Task: estimate the r²SCAN result for Hf2CuAl3 (R-3m, no. 166).
Answer: shear modulus 96.9 GPa, tensile modulus 234 GPa, Poisson's coefficient ν 0.21, D_calc 8.46 g/cm3, bulk modulus under hydrostatic loading 134 GPa and universal anisotropy factor A_U 0.03

Task: estimate the r²SCAN result for Mg2Ru5B4 (Pbam, no. 55).
Answer: shear modulus 129 GPa, tensile modulus 329 GPa, Poisson's coefficient ν 0.28, D_calc 8.06 g/cm3, bulk modulus under hydrostatic loading 245 GPa and universal anisotropy factor A_U 0.27

Q: What does r²SCAN give for NiAl14 (P42/mnm)?
A: The shear modulus is 21.9 GPa, the tensile modulus is 61.0 GPa, the Poisson's coefficient ν is 0.39, the D_calc is 3.10 g/cm3, the bulk modulus under hydrostatic loading is 95.9 GPa and the universal anisotropy factor A_U is 3.2.

Task: estimate the r²SCAN result for Ti6TaAl5 (Cmmm, no. 65).
Answer: shear modulus 47.9 GPa, tensile modulus 128 GPa, Poisson's coefficient ν 0.33, D_calc 5.13 g/cm3, bulk modulus under hydrostatic loading 127 GPa and universal anisotropy factor A_U 6.7

Task: estimate the r²SCAN result for La5MgGa4 (P4/mmm, no. 123).
Answer: shear modulus 24.7 GPa, tensile modulus 63.6 GPa, Poisson's coefficient ν 0.28, D_calc 5.97 g/cm3, bulk modulus under hydrostatic loading 49.2 GPa and universal anisotropy factor A_U 1.3

Q: What does r²SCAN give for HfTe (P-6m2, no. 187)?
A: The shear modulus is 61.0 GPa, the tensile modulus is 154 GPa, the Poisson's coefficient ν is 0.26, the D_calc is 10.8 g/cm3, the bulk modulus under hydrostatic loading is 106 GPa and the universal anisotropy factor A_U is 1.3.

Q: What does r²SCAN give for TaW (Fd-3m, no. 227)?
A: The shear modulus is 75.4 GPa, the tensile modulus is 206 GPa, the Poisson's coefficient ν is 0.37, the D_calc is 18.1 g/cm3, the bulk modulus under hydrostatic loading is 259 GPa and the universal anisotropy factor A_U is 0.13.

Q: What does r²SCAN give for Ir5In3 (Cmmm, no. 65)?
A: The shear modulus is 86.4 GPa, the tensile modulus is 230 GPa, the Poisson's coefficient ν is 0.33, the D_calc is 16.8 g/cm3, the bulk modulus under hydrostatic loading is 228 GPa and the universal anisotropy factor A_U is 0.66.

Task: estimate the r²SCAN result for BiMnS2Br (C2/m, no. 12).
Answer: shear modulus 25.4 GPa, tensile modulus 63.2 GPa, Poisson's coefficient ν 0.25, D_calc 5.71 g/cm3, bulk modulus under hydrostatic loading 40.4 GPa and universal anisotropy factor A_U 0.37

Q: What does r²SCAN give for Hf3MoRu2 (P4/mmm)?
A: The shear modulus is 88.5 GPa, the tensile modulus is 231 GPa, the Poisson's coefficient ν is 0.30, the D_calc is 13.4 g/cm3, the bulk modulus under hydrostatic loading is 194 GPa and the universal anisotropy factor A_U is 0.11.

Q: What does r2SCAN+U give for Mn3SiO4F2 (Pnma, no. 62)?
A: The shear modulus is 42.4 GPa, the tensile modulus is 114 GPa, the Poisson's coefficient ν is 0.34, the D_calc is 4.05 g/cm3, the bulk modulus under hydrostatic loading is 117 GPa and the universal anisotropy factor A_U is 0.16.

Task: estimate the r²SCAN result for Sc2TiGaN (P4/mmm, no. 123).
Answer: shear modulus 90.0 GPa, tensile modulus 219 GPa, Poisson's coefficient ν 0.22, D_calc 4.68 g/cm3, bulk modulus under hydrostatic loading 127 GPa and universal anisotropy factor A_U 0.11